Simulation summary

Crystal & Case & Functional & Remark & Result \\
\hline
Q³ α-cristobalite SiO$_{2}$(101) surface (4.9 SiOH nm⁻²) & band of the O-H stretch of weakly hydrogen-bonded OH bonded to Si (one mode per cell) at the reacting site before the step La-O-H* + Hf(NMe2)4 → La-O-Hf(NMe2)3* + HNMe2 (earlier: LaCp3 binds at O-H and loses Cp as CpH, then H2O replaces the grafted group's Cp with OH, releasing CpH (twice)), supercell cross-section 1.6 nm² & r²SCAN+rVV10 & not checked against measurements; other bonds also changed, which the equation doesn't show & out-of-plane IR intensity per cell 14 km/mol \\
otherwise H-saturated Si(110) surface & band of the bend of SiH bonded to three Si (the lower in wavenumber of 2 such; 2 modes per cell) at the reacting site after the step Ge2H6(g) → GeH3* + GeH3* (at two bonded surface atoms (bare Si and bare Ge)), supercell cross-section 1.3 nm² & rev-vdW-DF2 & not checked against measurements; the product may have lower forms & out-of-plane IR intensity per cell 1.0 km/mol \\
bare (111)-oriented Rh & band of the symmetric Rh-N stretch of NH2 bonded to two Rh (2 modes per cell) at the reacting site after the step N2H4 → NH2* + NH2* (N2H4 dissociates at its N-N bond), supercell cross-section 1.0 nm² & r²SCAN+rVV10 & not checked against measurements; the product may have lower forms & out-of-plane IR intensity per cell 0.7 km/mol \\
Ru(0001), with a quarter layer of O in hcp hollows (2×2) & band of the torsion of CH3 bonded to C (mixed with the motion of the slab's own bonds; one mode per cell) at the reacting site after the step ZnEt2 → ZnEt* + Et*, 1.0 nm² cell & PBEsol & not checked against measurements; the product may have lower forms & out-of-plane IR intensity per cell 0.6 km/mol \\
hydroxylated monoclinic HfO$_{2}$(-111) with terminal and bridging OH densities of 2.3 and 2.3 nm⁻² respectively & band of the rock of CH3 bonded to C (mixed with the twist of CH2 bonded to C and S; rock of CH2 bonded to C and S; one mode per cell) at the reacting site after the step OH* + EtSH → SEt* + H2O, supercell cross-section 1.3 nm² & PBEsol & not checked against measurements; the product may have lower forms; rough, from few k-points & I$_{IR}$ per cell (in-plane, x + y) 0.4 km/mol \\
β-Si3N4(0001) with 6.0 OH and 6.0 NH per nm² & band of the O-H stretch of hydrogen-bonded OH bonded to Si (one mode per cell) at the reacting site after the step O-H* + SiMe3(NMe2) → O-SiMe3* + HNMe2, 1.5 nm² cell & rev-vdW-DF2 & not checked against measurements; the product may have lower forms & out-of-plane IR intensity per cell 3.6 km/mol \\
bare Mo(110) & band of the N-C stretch of CH3 bonded to N (one mode per cell) at the reacting site after the step NMe2* → NMe* + CH3* (earlier: NMe2 is adsorbed alone), 1.1 nm² cell & PBEsol & not checked against measurements; the product may have lower forms & out-of-plane IR intensity per cell 11 km/mol \\
amorphous InGaZnO$_{4}$ surface carrying 6.9 × 10¹⁴ OH/cm² & band of the antisymmetric C-H stretch of CH3 bonded to C (mixed with the antisymmetric C-H stretch of CH2 bonded to C and Zn; 3 modes per cell) at the reacting site after the step O-H* + ZnEt2 → O-ZnEt* + C2H6, supercell cross-section 1.2 nm² & r²SCAN+rVV10 & not checked against measurements; one small patch, and a learned potential made the glass; noisy force constants; the product may have lower forms & out-of-plane IR intensity per cell 35 km/mol \\